{"compound": "hcp Re", "space_group": "#194", "method": "PBEsol + spin-orbit coupling", "plasma frequency [eV]": 6.4, "RMS Fermi speed [×10⁶ m/s]": 0.59, "logarithmic average phonon frequency ω_log [meV]": 17, "root-mean-square phonon energy ħω_2 weighted by electron–phonon coupling [meV]": 18, "electron-phonon coupling constant λ times mean square phonon energy [meV²]": 160, "phonon energy at which the cumulative electron-phonon coupling λ(ω) reaches half its total [meV]": 16}
{"compound": "Hf6Al2N", "space_group": "Fm-3m", "method": "PBEsol + spin-orbit coupling", "plasma frequency [eV]": 2.1, "RMS Fermi speed [×10⁶ m/s]": 0.20, "logarithmic average phonon frequency ω_log [meV]": 13, "root-mean-square phonon energy ħω_2 weighted by electron–phonon coupling [meV]": 19, "electron-phonon coupling constant λ times mean square phonon energy [meV²]": 260, "phonon energy at which the cumulative electron-phonon coupling λ(ω) reaches half its total [meV]": 12}
{"compound": "TaB2", "space_group": "#141", "method": "r2SCAN", "plasma frequency [eV]": 8.9, "RMS Fermi speed [×10⁶ m/s]": 0.97, "logarithmic average phonon frequency ω_log [meV]": 28, "root-mean-square phonon energy ħω_2 weighted by electron–phonon coupling [meV]": 46, "electron-phonon coupling constant λ times mean square phonon energy [meV²]": 1600, "phonon energy at which the cumulative electron-phonon coupling λ(ω) reaches half its total [meV]": 19}
{"compound": "Mg3Ru2", "space_group": "#213", "method": "r2SCAN", "plasma frequency [eV]": 2.1, "RMS Fermi speed [×10⁶ m/s]": 0.27, "density of states at the Fermi level for both spins [per eV per atom]": 0.39, "electron–phonon mass-enhancement parameter λ": 0.26, "electron–phonon transport coupling constant λ_tr": 0.26, "energy below which phonons contribute 50% of the transport coupling constant λ_tr [meV]": 20}